First-principles data

RbBa3Ir6O19 (P2_1) by r²SCAN → formation energy -1.43 eV atom⁻¹
TlLaThTiO6 (P4/nmm) by r²SCAN → formation energy -3.30 eV atom⁻¹
LiAl3SiB2O10 (Pc) by r²SCAN → formation energy -2.98 eV atom⁻¹
ZrSb2O7 (C2/c) by r²SCAN → formation energy -2.08 eV atom⁻¹